- isolated neutral Tc–Hg atom pair, lowest electronic state found, interaction energy divided by the bare nuclear Coulomb repulsion: scalar-relativistic r²SCAN (remark: not checked against measurements; r2SCAN's free Tc atom has a configuration that isn't the lowest in CCSD(T)) φ(r = 1.8 Å) 0.000371, φ(r = 2 Å) 0.000168, φ(r = 2.2 Å) 5.77e-05, φ(r = 2.4 Å) 5.3e-06, φ(r = 2.6 Å) -1.6e-05
- α-cristobalite SiO$_2$(101) at a single-silanol coverage of 4.9 groups/nm², etch step (*O)3Si(SH) + HF(g) → (*O)3SiF + H2S(g) (HF replacing SH), supercell cross-section 1.63 nm²: HSE06-D3(BJ)//r²SCAN+rVV10 (remark: not checked against measurements) reactant adsorption energy (negative if bound) -0.49 eV, reaction energy from separated reactants to separated products -0.59 eV, energy of reaction for the most favourable site examined, with reactants and products at infinite separation -0.68 eV, adsorbed product complex energy with respect to the isolated reactants -0.89 eV, desorption energy of the gas-phase product 0.30 eV
- OH-terminated amorphous InGaZnO$_4$ (6.9 OH/nm²), reaction O-H* + SiH3(NiPr2) → O-SiH3* + HNiPr2 (first ligand exchange), periodic surface cell, 1.16 nm²: rev-vdW-DF2//r²SCAN+rVV10 (remark: r2SCAN+rVV10 missed its lab check on barriers; a higher saddle may lie on the way; one patch of a glass that a learned potential made; the by-product is still bonded) reverse barrier from the adsorbed products 0.63 eV
- peracetic acid oxidation of the Ge–Ge bond of the Ge model cluster GeH$_2$F–GeH$_3$ in water, microsolvated by 3 additional H2O, c(etchant) = 1 mol/L, oxidation in multiple steps: ωB97M-V/C-PCM//B3LYP-D4 (remark: this method missed its lab check) G(reactant complex) − G(separated reactants) at 25 °C 36.5 kJ mol⁻¹, ΔG(INT) vs. separated reactants (adduct, 25 °C) 63.4 kJ mol⁻¹, Gibbs free energy change from the separated reactants to the product complex at 25 °C -342.7 kJ mol⁻¹
- Cl_N(inner) in freestanding 1L MoSi$_2$N$_4$: rev-vdW-DF2 stable charge state at midgap Fermi level 0.00 e
- reaction Ti(N(CH3)2)3Cp(NH)* + H* → Ti(N(CH3)2)2Cp(NH)* + HN(CH3)2* on N/Ti-terminated TiN(100): harmonic transition-state theory on rev-vdW-DF2 (remark: this method missed its lab check on barriers; a lower path, on which other bonds change too, may exist) log10 of the forward rate constant in s⁻¹ at 200 °C, per site at unit coverages 6.0, log10 of the forward rate constant in s⁻¹ at 300 °C, per site at unit coverages 7.2, log10 of the forward rate constant in s⁻¹ at 400 °C, per site at unit coverages 8.0, common logarithm of the rate constant of the back reaction in s⁻¹ per site, at 300 °C and unit coverages -10.4
- the aqueous cleavage of the Si-O bond of Si(OH)-O at a corner of the cage Si4O6, whose other corners bear H (a cluster model of SiO2) by HF with H3O⁺, 3 further explicit waters, etchant at 1 mol/L, its parts already together, associative path: PBE0-D3(BJ)/SMD//B3LYP-D4 (remark: this method missed its lab check) G(reactant complex) − G(separated reactants) at 25 °C 29.6 kJ mol⁻¹, Gibbs free energy of the first transition state (Si-F bond formation and H transfer) relative to the separated reactants at 25 °C 50.0 kJ mol⁻¹, ΔG(INT) vs. separated reactants (adduct, 25 °C) 42.4 kJ mol⁻¹, free energy of the second transition state (Si–O bond breaking and hydrogen transfer) with respect to the isolated reactants at 25 °C 41.9 kJ mol⁻¹, Gibbs free energy change from the separated reactants to the product complex at 25 °C -60.8 kJ mol⁻¹
- diamond cubic Si (Fd-3m), Sn on Si's site next to interstitial F, charge 0, spin 1/2, about Cs symmetry, nucleus: F with 1 Si at 1.66 Å and 1 Sn at 2.20 Å, part of the defect, 2.2 Å from the atom with the most spin: DD-PBE0 on HSE06 geometries (remark: this charge is never the stable one; probably depends on the cell's size) ¹⁹F isotropic hyperfine interaction A$_{iso}$ 196 MHz, b(¹⁹F) in A∥ = a + 2b 6.18 MHz, Voronoi spin population of the atom 0.021 electrons